Simulation summary

optB88-vdW//rev-vdW-DF2 run on N2O adsorbed on the Ru(0001) surface precovered with 2.9 × 10^14 PF3/cm², 1.02 nm² cell (remark: the same calculation in rev-vdW-DF2 missed its lab check on clean surfaces; an adsorbed state may be short-lived) finished: change in adsorbate binding energy from the clean surface (positive = weakened, negative = strengthened) = 0.05 eV
r2SCAN+rVV10//rev-vdW-DF2 run on CH3OH adsorbed on Mo(110) precovered with 1.1 PhMe per nm², 1.75 nm² cell (remark: the same calculation in rev-vdW-DF2 missed its lab check on clean surfaces; the clean surface's cell may differ in width) finished: change in adsorbate binding energy from the clean surface (positive = weakened, negative = strengthened) = 0.11 eV